Computed values

Task: estimate the r2SCAN result for strontium thulium niobium oxide (Sr2TmNbO6) in Imm2, orthorhombic (gap: HSE06, wavelength: 193, thickness: 500) (remark: 4f levels left out).
Answer: calculated EP at the smallest direct gap 0.01 eV

Q: What does phonons alone in r2SCAN, at 300 K give for Sc6Se5 in C2/m?
A: The r2SCAN electron mean free path at 300 K is 2.9 nm.